PdPtSi in I-4m2, No. 119 by GGA-PBE => E_f -0.66 eV/atom
Ni3CoGe2Si2 in Pm, No. 6 by r²SCAN (remark: doubtful: it includes the strain energy of another functional's geometry) => E_f -0.35 eV/atom
ordered NbS0.75Te1.25 in Pm, No. 6 by PET-OMat-S (machine-learned potential) (remark: doubtful: it includes the strain energy of another functional's geometry) => E_f -0.63 eV/atom
Ti2PbBaO6 in P4/mmm, No. 123 by rSCAN => E_f -3.01 eV/atom
In3Al2As4Bi in R3m by MACE-MPA-0 (machine-learned potential) => E_f -0.19 eV/atom
InOF in Fddd, No. 70 by SevenNet-0+D3(BJ) (machine-learned potential) => E_f -2.07 eV/atom
Nb2C in Fd-3m, No. 227 by GGA-PBE => E_f -0.46 eV/atom [experimental value: Nb2C (hexagonal): formation enthalpy -186.2 kJ/mol (298 K)]
Al2Ga3InN6 in Cm, No. 8 by rSCAN (remark: doubtful: it includes the strain energy of another functional's geometry) => E_f -0.89 eV/atom
HfWN2 in P-6 by PET-OMat-S (machine-learned potential) => E_f -1.01 eV/atom
SnSiS2Se2 in P2/m, No. 10 by PBE+D3(BJ) => E_f -0.44 eV/atom
MnNaK2F6 in I4/mmm, No. 139 by PBE+U => E_f -3.01 eV/atom
BeSnSe2 in R-3m, No. 166 by MS2 (remark: doubtful: it includes the strain energy of another functional's geometry) => E_f -0.27 eV/atom
Ga8Ni4Sr in I4/mmm, No. 139 by GGA-PBE => E_f -0.35 eV/atom
ordered Sc0.5Ga0.5N in Pmmn, No. 59 by PET-OMat-S (machine-learned potential) => E_f -0.97 eV/atom
Mn3La2Si2 in P21/c, No. 14 by GGA-PBE => E_f -0.27 eV/atom
BiSbSeTe2 in Imm2, No. 44 by PBE+D3 (remark: doubtful: it includes the strain energy of another functional's geometry) => E_f -0.05 eV/atom
HgK4P2 in R-3m, No. 166 by DFT-LDA (remark: doubtful: it includes the strain energy of another functional's geometry) => E_f -0.41 eV/atom
SnK2GeCl6 in Pm, No. 6 by PET-MAD-S 1.6 (machine-learned potential) => E_f -1.55 eV/atom
NiCo2VSi2 in Pmn21, No. 31 by RPBE (remark: doubtful: it includes the strain energy of another functional's geometry) => E_f -0.42 eV/atom
ordered In0.5Ga0.5S in I222, No. 23 by vdW-DF => E_f -0.73 eV/atom
Co3Mn in P2/m, No. 10 by GGA-PBE => E_f 0.09 eV/atom
Sr2HfNbO6 in P4/mmm by r²SCAN => E_f -3.41 eV/atom
In2SSe2 in P-3m1, No. 164 by PBEsol+D3(BJ) (remark: doubtful: it includes the strain energy of another functional's geometry) => E_f -0.51 eV/atom
Ga3InSc2N6 in Cm, No. 8 by GGA-PBE => E_f -0.52 eV/atom
VBiTe4 in P-6m2, No. 187 by GGA-PBE (remark: doubtful: it includes the strain energy of another functional's geometry) => E_f -0.02 eV/atom
ZnMn3SSe3 in Pm, No. 6 by PET-OMat-S (machine-learned potential) => E_f -0.50 eV/atom
HfGeN2 in P4/mmm, No. 123 by revPBE => E_f -0.56 eV/atom
VWHf2O8 in Cmmm, No. 65 by GGA-PBEsol => E_f -2.78 eV/atom
TaBi2PO8 in Cm, No. 8 by r²SCAN (remark: doubtful: it includes the strain energy of another functional's geometry) => E_f -1.99 eV/atom
Fe3O5 in Amm2, No. 38 by GGA-PBE => E_f -1.15 eV/atom
Ti2HfBa3O9 in Pmm2, No. 25 by SevenNet-0 (machine-learned potential) => E_f -3.23 eV/atom
In2Sc2YN5 in I4mm, No. 107 by PET-MAD-S 1.6 (machine-learned potential) => E_f -1.23 eV/atom